DFT results

[r²SCAN] Pu3Al [P4mm], neutral Pu vacancy (4-fold site), 32-atom cell, Al-rich (remark: doubtful: it includes the strain energy of another functional's geometry): E_form = 0.85 eV
[GGA-PBEsol] TaVMo, (100) film, about 8 Å thick (on the ordered crystal's own axes), with Nb for the outermost V: density of states within about 0.2 eV of the Fermi energy = 0.881 states/eV per atom
[r²SCAN] YbNi4As2 [P42/mnm] (remark: doubtful): density of states within about 0.4 eV of the Fermi energy = 1.909 states/eV per atom
[HSE] alpha-CuInSe2, Br_Se, sublattice concentration 1/16: calculated maximum gap around the Fermi energy = 0.606 eV, calculated ε(lowest unoccupied) − ε(highest occupied) = 0.000 eV; vs experiment: undoped CuInSe2 (I-42d): band gap 1.04 eV (298 K)
[HSE] Al1 C3 Ti2 W2 [P63mc], B_C (site 1 of 3), 16.7% B doping: density of states within about 0.4 eV of the Fermi energy = 0.175 states/eV per atom
[r²SCAN] Cu3 Mn1 Te4 [P-43m], O_i×, 32-atom supercell, elemental reference states: E_form = 0.71 eV
[DFT-LDA] Ga2 Se1 Te1 [P63mc], two-dimensional crystal, 2 monolayers (remark: doubtful): E_vac − E_CBM = 4.90 eV
[HSE] Nb4GaSb2 [I4/mcm], (101) surface, 6.7 Å film: density of states within about 0.2 eV of the Fermi energy = 0.598 states/eV per atom
[WC] SrNi2ZnF8 [Cmmm], (100) surface, 10.2 Å film: highest spin magnetic moment among all atomic sites = 1.696 μ_B
[r2SCAN+D3(BJ)] MnS6F2 [C2/m], sheet, 1 layer (remark: not the ground state): highest spin magnetic moment among all atomic sites = 4.384 μ_B
[vdW-DF] Fe1 O3 Pt1 [Cmmm]: magnetic moment = 0.60 μB per atom
[GAM] Al1 Cl6 Rh1, Pt_Rh in a sheet, sublattice concentration 1/4: ionization potential (IP) = 6.17 eV
[GGA-PBEsol] C2 Cu1 Zr4 [Cmcm]: density of states within about 0.4 eV of the Fermi energy = 0.627 states/eV per atom
[vdW-DF3-opt1] Nb [Im-3m]: density of states within about 0.4 eV of the Fermi energy = 1.413 states/eV per atom
[r²SCAN] Hf2ZrNbN4 [P4/mmm], neutral N vacancy (next to 4 Hf and 2 Zr), 32-atom cell: average outward breathing displacement of the defect's nearest neighbours = -0.006 Å, maximum displacement of a host atom from its unrelaxed position = 0.050 Å
[r²SCAN] Cu1 Mo1 O8 W1 Y1 [P1]: formation energy from the elements = -2.42 eV atom⁻¹
[HSE] Ag1 W6 [R-3], (10-10) slab, 3.4 Å thick layer (remark: doubtful: it includes the strain energy of another functional's geometry): surface energy γ = 2.82 J m-2
[r²SCAN] S8 Ti1 Zr3, As_S (next to 1 Ti and 2 Zr) in a sheet, sublattice concentration 1/24 (remark: doubtful): ΔE_sub = 2.86 eV
[DFT-LDA] Ba5 Sb4 [Cmce], (001) slab, 4.5 Å thick layer: E_vac − E_CBM = 1.36 eV
[DD-PBE0] A-type Y2O3 [P-3m1]: calculated maximum gap around the Fermi energy = 6.431 eV, calculated ε(lowest unoccupied) − ε(highest occupied) = 6.431 eV; vs experiment: Y2O3 (Ia-3): band gap 5.6 eV (approximate)
[GGA-PBEsol] Ca1 Ge2 Ni1 Ru1 [I-4m2]: density of states within about 0.2 eV of the Fermi energy = 0.380 states/eV per atom, Voigt–Reuss–Hill shear modulus = 61.60 GPa, Hill-averaged Young's modulus = 155.9 GPa, second-order elastic constant C11 = 187.3 GPa, second-order elastic constant C12 = 81.59 GPa, second-order elastic constant C13 = 73.62 GPa
[SOGGA] Mg1 Ru4 Zr3 [C2/m]: density of states within about 0.4 eV of the Fermi energy = 0.560 states/eV per atom
[GGA-PBEsol] InGa3Sb4 [Pmm2], neutral Sb vacancy (next to 4 Ga), 32-atom cell: calculated ε(lowest unoccupied) − ε(highest occupied) = 0.000 eV
[HSE06+D3(BJ)] Mo3 S8 Ti1 [Pmm2], V_S× (site 1 of 4), 24-atom supercell, elemental reference states (remark: doubtful: it includes the strain energy of another functional's geometry): E_form = 2.93 eV